DFT results

Q: What does DFT (r2SCAN) give for BaZnAsF [P4/nmm]?
A: The magnetization M is 0.00 μ_B/atom.

Task: estimate the DFT (r2SCAN) result for Sc3Sb2Te [I4/mmm].
Answer: magnetization M 0.00 μ_B/atom

Task: estimate the DFT (r2SCAN) result for YWN2 [P63/mmc] (remark: the magnetic order is undecided).
Answer: magnetization M 0.15 μ_B/atom

Task: estimate the hybrid DFT (HSE06) result for Sr2Ca2Bi2O [I4/mmm].
Answer: magnetization M 0.00 μ_B/atom